Calculated properties

When Mn₃Pd₁₂V [P4/mmm, tetragonal] is calculated with r2SCAN meta-GGA, the elastic constant (C11) is 216 GPa, the elastic constant (C12) is 147 GPa, the elastic constant (C13) is 138 GPa, the elastic constant (C33) is 208 GPa, the elastic constant (C44) is 90.6 GPa and the elastic constant (C66) is 96.5 GPa.
When AgAl₅Zn₆ [C2/m, monoclinic] is calculated with r2SCAN meta-GGA, the elastic constant (C44) is 29.4 GPa, the elastic constant (C55) is 40.4 GPa, the elastic constant (C66) is 50.9 GPa, the elastic constant (C15) is -11.8 GPa, the elastic constant (C25) is -12.3 GPa and the elastic constant (C35) is 21.7 GPa.
When T′-La₂O₄Pd [I4/mmm, tetragonal] is calculated with r2SCAN meta-GGA, the elastic constant (C11) is 262 GPa, the elastic constant (C12) is 148 GPa, the elastic constant (C13) is 68.1 GPa, the elastic constant (C33) is 195 GPa, the elastic constant (C44) is 38.7 GPa and the elastic constant (C66) is 93.5 GPa.
When α-As₂Mg₃ is calculated with r2SCAN meta-GGA, the elastic constant (C11) is 85.3 GPa, the elastic constant (C12) is 39.1 GPa and the elastic constant (C44) is 37.4 GPa.
We ran r2SCAN meta-GGA on Cu₂MgZr [Fm3̄m, cubic] and found that its elastic constant (C11) is 160 GPa, its elastic constant (C12) is 84.7 GPa and its elastic constant (C44) is 68.0 GPa.
When BaScSi [P4/nmm, tetragonal] is calculated with r2SCAN meta-GGA, the elastic constant (C11) is 85.3 GPa, the elastic constant (C12) is 6.5 GPa, the elastic constant (C13) is 31.0 GPa, the elastic constant (C33) is 48.0 GPa, the elastic constant (C44) is 14.1 GPa and the elastic constant (C66) is 29.5 GPa.
When LaAlH6 [R-3m] is calculated with r2SCAN meta-GGA, the elastic constant (C11) is 136 GPa, the elastic constant (C12) is 25.3 GPa, the elastic constant (C13) is 18.4 GPa, the elastic constant (C33) is 243 GPa, the elastic constant (C44) is 27.9 GPa and the elastic constant (C14) is 1.0 GPa.
We ran r2SCAN meta-GGA on V3WCr2 [P4/mmm] and found that its elastic constant (C11) is 313 GPa, its elastic constant (C12) is 71.0 GPa, its elastic constant (C13) is 94.7 GPa, its elastic constant (C33) is 304 GPa, its elastic constant (C44) is 47.9 GPa and its elastic constant (C66) is 52.2 GPa.
When CoScZr [Cm, monoclinic] is calculated with r2SCAN meta-GGA, the elastic constant (C46) is 0.0 GPa.
We ran r²SCAN+U on MoO₆SiV₂ [P1, triclinic] and found that its elastic constant (C24) is -16.4 GPa, its elastic constant (C25) is -40.9 GPa, its elastic constant (C26) is 4.7 GPa, its elastic constant (C34) is -3.9 GPa, its elastic constant (C35) is -5.0 GPa and its elastic constant (C36) is 4.9 GPa.
We ran r2SCAN meta-GGA on Al₃Hf₂Ir₂NiTi [Amm2, orthorhombic] and found that its elastic constant (C11) is 248 GPa, its elastic constant (C12) is 132 GPa, its elastic constant (C13) is 132 GPa, its elastic constant (C22) is 288 GPa, its elastic constant (C23) is 123 GPa and its elastic constant (C33) is 303 GPa.
We ran r²SCAN+rVV10 on PSe₃TeY [P1̄, triclinic] and found that its elastic constant (C44) is 5.7 GPa, its elastic constant (C55) is 15.4 GPa, its elastic constant (C66) is 8.5 GPa, its elastic constant (C14) is 0.8 GPa, its elastic constant (C15) is -6.7 GPa and its elastic constant (C16) is -5.3 GPa.
We ran r²SCAN+rVV10 on C₃₂H₂₈Co₃N₆O₁₀ [P1̄, triclinic] and found that its elastic constant (C24) is -6.8 GPa, its elastic constant (C25) is -2.4 GPa, its elastic constant (C26) is -3.9 GPa, its elastic constant (C34) is -0.7 GPa, its elastic constant (C35) is -6.5 GPa and its elastic constant (C36) is -1.8 GPa.
We ran r2SCAN meta-GGA on Y5Bi [Cmmm] and found that its elastic constant (C44) is 28.8 GPa, its elastic constant (C55) is 37.6 GPa and its elastic constant (C66) is 34.2 GPa.
When Ge₃V₅ [I4/mcm, tetragonal] is calculated with r2SCAN meta-GGA, the elastic constant (C11) is 330 GPa, the elastic constant (C12) is 59.5 GPa, the elastic constant (C13) is 51.7 GPa, the elastic constant (C33) is 307 GPa, the elastic constant (C44) is 94.7 GPa and the elastic constant (C66) is 117 GPa.
When InTi₅ [Cmmm, orthorhombic] is calculated with r2SCAN meta-GGA, the elastic constant (C44) is 78.5 GPa, the elastic constant (C55) is 106 GPa and the elastic constant (C66) is 84.2 GPa.
We ran r2SCAN meta-GGA on Ru₂Tm₅ [C2/c, monoclinic] and found that its elastic constant (C46) is -1.4 GPa.
When YGaGe [P3m1] is calculated with r2SCAN meta-GGA, the elastic constant (C11) is 164 GPa, the elastic constant (C12) is 58.4 GPa, the elastic constant (C13) is 47.6 GPa, the elastic constant (C33) is 87.0 GPa, the elastic constant (C44) is 58.6 GPa and the elastic constant (C14) is -19.3 GPa.
When F₁₁NaTiZr₂ [C2/m, monoclinic] is calculated with r²SCAN+U, the elastic constant (C11) is 131 GPa, the elastic constant (C12) is 15.9 GPa, the elastic constant (C13) is 56.2 GPa, the elastic constant (C22) is 122 GPa, the elastic constant (C23) is 46.4 GPa and the elastic constant (C33) is 144 GPa.
We ran r²SCAN+rVV10 on La₆PS₂Te₃ [C2/m, monoclinic] and found that its elastic constant (C44) is 56.5 GPa, its elastic constant (C55) is 56.2 GPa, its elastic constant (C66) is 40.4 GPa, its elastic constant (C15) is -24.8 GPa, its elastic constant (C25) is 24.7 GPa and its elastic constant (C35) is 0.1 GPa.
We ran r2SCAN meta-GGA on CuGa₃La₂Pt₄ [P4̄m2, tetragonal] and found that its elastic constant (C11) is 159 GPa, its elastic constant (C12) is 106 GPa, its elastic constant (C13) is 119 GPa, its elastic constant (C33) is 169 GPa, its elastic constant (C44) is 46.6 GPa and its elastic constant (C66) is 18.0 GPa.
We ran r2SCAN meta-GGA on AgBaF₄ [C2/c, monoclinic] and found that its elastic constant (C44) is 36.7 GPa, its elastic constant (C55) is 17.8 GPa, its elastic constant (C66) is 10.8 GPa, its elastic constant (C15) is -1.3 GPa, its elastic constant (C25) is 4.4 GPa and its elastic constant (C35) is -14.6 GPa.
When FeP₂Ru [Pmc2₁, orthorhombic] is calculated with r2SCAN meta-GGA, the elastic constant (C11) is 257 GPa, the elastic constant (C12) is 154 GPa, the elastic constant (C13) is 88.7 GPa, the elastic constant (C22) is 387 GPa, the elastic constant (C23) is 121 GPa and the elastic constant (C33) is 408 GPa.
When Ni₃O₈Zn₂ [C2/m, monoclinic] is calculated with r²SCAN+U, the elastic constant (C46) is -16.3 GPa.
We ran r²SCAN+rVV10 on C13H13OP [Pc] and found that its elastic constant (C44) is 4.8 GPa, its elastic constant (C55) is 4.0 GPa, its elastic constant (C66) is 5.8 GPa, its elastic constant (C15) is 5.3 GPa, its elastic constant (C25) is -0.9 GPa and its elastic constant (C35) is -1.9 GPa.
We ran r2SCAN meta-GGA on FO₄PZn₂ [C2/c, monoclinic] and found that its elastic constant (C11) is 211 GPa, its elastic constant (C12) is 112 GPa, its elastic constant (C13) is 107 GPa, its elastic constant (C22) is 183 GPa, its elastic constant (C23) is 87.2 GPa and its elastic constant (C33) is 214 GPa.
When In₂S₃SeZn [P1, triclinic] is calculated with r²SCAN+rVV10, the elastic constant (C24) is -2.7 GPa, the elastic constant (C25) is 0.3 GPa, the elastic constant (C26) is 2.2 GPa, the elastic constant (C34) is -2.8 GPa, the elastic constant (C35) is -2.9 GPa and the elastic constant (C36) is 1.0 GPa.
When Cu₂O₇Sr₄ [P2₁/c, monoclinic] is calculated with r2SCAN meta-GGA, the elastic constant (C46) is -6.0 GPa.
We ran r2SCAN meta-GGA on La3Rh2PtSn3 [P-62m] and found that its elastic constant (C11) is 145 GPa, its elastic constant (C12) is 71.9 GPa, its elastic constant (C13) is 78.6 GPa, its elastic constant (C33) is 165 GPa and its elastic constant (C44) is 46.8 GPa.
We ran r2SCAN meta-GGA on AlBCaO₄ [Ccc2, orthorhombic] and found that its elastic constant (C44) is 14.0 GPa, its elastic constant (C55) is 43.0 GPa and its elastic constant (C66) is 31.1 GPa.
We ran r2SCAN meta-GGA on Ca₂O₈Sb₂ [P1̄, triclinic] and found that its elastic constant (C45) is -18.9 GPa, its elastic constant (C46) is -6.2 GPa and its elastic constant (C56) is -1.3 GPa.
When Fe2Mo2O7(SeO3)2·H2O [C2/c] is calculated with r²SCAN+U, the elastic constant (C46) is -4.0 GPa.